Computed values

diamond cubic Si (space group Fd-3m), complex formed by a substitutional Ge atom and a H interstitial defect, spin-polarized, total moment 1 μB at charge state 0 and 0 μB at charge state -1, not the lowest-energy structure but a metastable one at charge state 0 by DFT-HSE06 (remark: one charge is never the lowest (negative U); such barriers missed their lab check, and real ones can be far lower) -> classical thermal barrier for electron capture from the 1D configuration-coordinate model, starting charge state 0 0.75 eV, Marcus activation energy for electron capture by the defect in charge state 0 0.61 eV, Marcus hole-capture barrier, q = -1 0.15 eV
bare GaAs(110), Cl atom (in ClMoO2; bonded to Mo) of the adsorbed product of the step MoO2Cl2 → MoO2Cl* + Cl*, coverage 0.74 per nm² by HSE06 ΔSCF on r2SCAN+rVV10 geometries (remark: not checked against measurements; the product may have lower forms; less sure, as electrons probably drifted into a level that the hole pulls down) -> Cl 2p3/2 binding energy minus that of Cl bonded to Mo in gaseous MoO2Cl2 -2.22 eV
gaseous MgCp(NHMe), name: (cyclopentadienyl)(methylamido)magnesium by binary-encounter-Bethe (BEB) theory on Hartree-Fock orbitals with an ωB97M-V threshold (remark: not checked against measurements) -> maximum total EI cross section 19.0 Å², energy of the electron-impact ionisation cross-section maximum 70 eV
gas-phase dissociation Sb(SiMe3)3⁺ → Sb(SiMe3)2 + SiMe3⁺ by ωB97M-V//ωB97X-D3(BJ) (remark: not checked against measurements) -> reaction energy for dissociation at 0 K 2.20 eV
NH3 adsorbed on bare rutile TiO2(110), coverage 0.87 per nm², intact by r2SCAN+rVV10 -> q_ads (Bader, net) 0.12 e, ΔE_vac on adsorption -0.76 eV
interstitial hydrogen in a monoclinic HfO2(010) stack between W(110) electrodes, 2.0 Å from the outermost electrode layer at interface 1, areal density 9.4×10¹³ cm⁻² by LAK (remark: one site in one model; only its sign was checked against measurements) -> electron injection barrier shift (positive = EWF increase) 0.03 eV
polar Pca2₁ phase of HfO2 with 6.25 cat.% Y and compensating vacancies on 1.56% of O sites, no applied stress, random alloy modelled by one Hf30Y2O63 SQS, single-domain, axis convention: 1 the longest axis, 3 parallel to P on the fluorite-referenced branch by DFT-HSE06 (remark: not checked against measurements) -> elastic tensor component C44 92 GPa, elastic tensor component C55 79 GPa, elastic tensor component C66 120 GPa
Pd2In3 (space group P-3m1), averaged over orientations, single crystal with fully diffuse surfaces by PBEsol + a Boltzmann size-effect model (remark: not checked against measurements; its bulk resistivity comes from a calculation that missed its lab check) -> resistivity of a 5 nm wide square wire at 295 K 39.5 μΩ-cm, resistivity of a 10 nm wide square wire at 295 K 24.4 μΩ-cm, resistivity of a 20 nm wide square wire at 295 K 16.6 μΩ-cm, resistivity of a 50 nm wide square wire at 295 K 12.0 μΩ-cm